O interstitial defect in amorphous InGaZnO4, cooling rate = 3 K/ps (at a site where it rests at charge 0 as a peroxide ion, with O bonded to Ga at 1.92 Å, In at 2.22 Å, and O bonded to Ga at 1.94 Å, In at 2.14 Å) was studied in HSE06 (relaxed in HSE06) (remark: a learned potential made the glass; not checked against measurements, and a related check on crystals missed; one site in one model), where its effective correlation energy U equals -0.60 eV. Within rev-vdW-DF2, the band of the C-C stretch of CH3 bonded to C (mixed with the N-C stretch of CH3 bonded to N; 2 modes per cell) at the reacting site after the step N-H* + Hf(NEtMe)4 → N-Hf(NEtMe)3* + HNEtMe on α-cristobalite SiO2(101) surface with 4.9 NH2/nm² (1.6 nm² cell) (remark: one of several forms of this termination; the product may have lower forms) is found to have a mean internuclear distance r of the bonds taking part in the stretch of 1.526 Å.